{"formula": "HgCoS2", "sg": "R-3m", "xc": "GGA-PBEsol", "cell volume per atom [A^3/atom]": 17.7}
{"formula": "Y3Se2", "sg": "R-3c", "xc": "GGA-PBEsol", "cell volume per atom [A^3/atom]": 26.3}
{"formula": "K2AuBr4", "sg": "P4/mmm", "xc": "WC", "cell volume per atom [A^3/atom]": 33.7}
{"formula": "AuAlS2", "sg": "C2/m", "xc": "SG4", "cell volume per atom [A^3/atom]": 18.9}
{"formula": "TbB6", "sg": "Pm-3m", "xc": "PET-OMat-S (machine-learned potential)", "cell volume per atom [A^3/atom]": 9.8}
{"formula": "L21-TiNi2Al", "xc": "r²SCAN", "cell volume per atom [A^3/atom]": 12.5}
{"formula": "Au2CuAgGe8P8", "sg": "P2", "xc": "PET-OMAD-S (machine-learned potential)", "cell volume per atom [A^3/atom]": 18.5}
{"formula": "Hg2Cd3S3Te2", "sg": "Cm", "xc": "r²SCAN", "cell volume per atom [A^3/atom]": 29.3}
{"formula": "Cu2Al3", "sg": "Fmmm", "xc": "GGA-PBEsol", "cell volume per atom [A^3/atom]": 13.8}
{"formula": "AuPO4", "sg": "C2/c", "xc": "N12", "remark": "doubtful: it relaxed to a cell whose proportions differ from the given one's by over 8%", "cell volume per atom [A^3/atom]": 14.9}
{"formula": "VMo2CrN4", "sg": "P3m1", "xc": "r²SCAN+rVV10", "cell volume per atom [A^3/atom]": 9.1}
{"formula": "VRh2Ga", "sg": "I4/mmm", "xc": "MACE-MPA-0 (machine-learned potential)", "cell volume per atom [A^3/atom]": 13.8}